First-principles data

compound & case & functional & remark & E$_{seg}$ vs. substitutional solute in bulk Ir (E$_{seg}$ < 0: segregation favored) [eV] \\
\hline
Ge segregated at the Σ5 (310)[001] symmetric tilt grain boundary in fcc Ir & Ir substitutional site, 2.3 Å off the boundary plane, 1 solute/0.94 nm² & r²SCAN & this method missed its lab check & -0.35 \\